First-principles data

| Crystal | Symmetry | Functional | Result |
|---|---|---|---|
| In3Te2Se2 | C2/m | Ziman's formula (on r2SCAN's electron-phonon coupling, with PBEsol's spin-orbit correction) | (1/ρ)(dρ/dT) of the phonon-limited resistivity at 300 K in r2SCAN with any SOC correction 0.341 % per K |
| Mg4CdSe5 | P3m1 | HSE06 | computed minimum direct band gap 2.58 eV |